Calculated properties

zirconium tin sulfide (Zr5Sn3S) [P63/mcm], (0001) slab, Zr (out of Zr2S) termination above Zr3Sn3 and, on the other side, ZrS (out of Zr2S) termination above Zr3Sn3; r²SCAN; mean surface energy γ: 1.52 J m⁻²; mean direction-averaged surface stress (tensile positive): 1.1 N/m
intermetallic SrPt3Al2 [P6/mmm], (11-21) slab, Pt termination above SrPt2Al2 and, on the other side, SrPt2Al2 termination above Pt; r²SCAN; mean surface energy γ: 1.39 J m⁻²; mean direction-averaged surface stress (tensile positive): 1.5 N/m
yttrium platinum antimonide (Y5Pt2Sb) [I4/mcm], (101) slab, Y termination above Y and Pt and, on the other side, Y termination above Pt; r²SCAN; mean surface energy γ: 1.16 J m⁻²; mean direction-averaged surface stress (tensile positive): 0.5 N/m
calcium indium niobium oxide (Ca2InNbO6) [P21/c], (001) slab, 2 O termination above InNb and, on the other side, Ca2O2 termination above 2 O; r²SCAN; mean surface energy γ: 1.26 J m⁻²; ESS − EV (filled surface states): 0.45 eV; mean direction-averaged surface stress (tensile positive): 0.7 N/m
Cd2Ge2AsP3 [C2], (11-1) surface, ending in As over CdGe and, on the other side, ending in CdP over Ge; r²SCAN; mean surface energy γ: 0.69 J m⁻²; energy of the lowest unoccupied surface state below the CBM: 0.18 eV; mean direction-averaged surface stress (tensile positive): 0.8 N/m
intermetallic Co5Pt7 [Cm], (001) slab, CoPt2 termination above Co2Pt and, on the other side, 3 Pt termination above Co2Pt; r²SCAN; mean surface energy γ: 1.93 J m⁻²; mean direction-averaged surface stress (tensile positive): 2.8 N/m
calcium iridium zinc silicide (CaIr2ZnSi) [P4/nmm], (001) slab, Ir termination above Ca and, on the other side, 2 Zn termination above Ir; r²SCAN; mean surface energy γ: 1.54 J m⁻²; mean direction-averaged surface stress (tensile positive): 1.1 N/m
KNaTeO3·3H2O [P31c], (11-20) slab, H termination above O (out of O3H), H, O (out of OH) and H and, on the other side, H (out of OH) termination above O2H (out of O3H), H and O; r²SCAN; mean surface energy γ: 0.42 J m⁻²; ESS − EV (filled surface states): 0.55 eV; energy of the lowest unoccupied surface state below the CBM: 0.23 eV; mean direction-averaged surface stress (tensile positive): 0.0 N/m
intermetallic Ba2SrPt [Pnna], (001) slab, 2 Sr termination above Pt and, on the other side, Pt termination above 2 Ba; r²SCAN; mean surface energy γ: 0.45 J m⁻²; mean direction-averaged surface stress (tensile positive): 0.1 N/m
intermetallic YCoIn5 [P4/mmm], (001) slab, 2 In termination above Co and, on the other side, YIn termination above 2 In; r²SCAN; mean surface energy γ: 0.90 J m⁻²; mean direction-averaged surface stress (tensile positive): 1.7 N/m
barium niobium oxide (BaNb4O6) [P4/mmm], (001) slab, BaO termination above 2 O and, on the other side, 2 O termination above Nb; r²SCAN; mean surface energy γ: 1.13 J m⁻²; mean direction-averaged surface stress (tensile positive): 2.2 N/m
barium bismuth oxide (Ba10Bi4O3) [I4/mmm], (103) slab, Ba termination above BaO and, on the other side, BaO termination above Ba; r²SCAN+rVV10; mean surface energy γ: 0.56 J m⁻²; mean direction-averaged surface stress (tensile positive): 0.4 N/m
cadmium indium tin arsenide (CdIn2SnAs4) [I-42m], (101) slab, As termination above In, As and Sn and, on the other side, Cd termination above As; r²SCAN+rVV10; mean surface energy γ: 0.96 J m⁻²; mean direction-averaged surface stress (tensile positive): 0.6 N/m
hafnium niobium antimonide (Hf2NbSb) [P4/mmm], (101) slab, Hf termination above Sb and, on the other side, Nb termination above Hf; r²SCAN; mean surface energy γ: 1.81 J m⁻²; mean direction-averaged surface stress (tensile positive): 0.9 N/m
yttrium rhodium germanide (Y2Rh3Ge) [R-3m], (10-11) slab, a half-occupied layer of Y termination above Rh and, on the other side, a half-occupied layer of Y termination above Rh2Ge; r²SCAN; mean surface energy γ: 1.64 J m⁻²; mean direction-averaged surface stress (tensile positive): 1.9 N/m
SrAg2GeSi [I4mm], (001) slab, a half-occupied layer of Ge termination above Sr and, on the other side, a half-occupied layer of Ge termination above 2 Ag; r²SCAN; mean surface energy γ: 1.12 J m⁻²; mean direction-averaged surface stress (tensile positive): 0.0 N/m